Simulation summary

TPSS run on ThY [P4/mmm, #123] (remark: doubtful) finished: enthalpy of mixing ΔH_mix with respect to pure Fm-3m thorium and Fm-3m yttrium = 23.82 meV atom⁻¹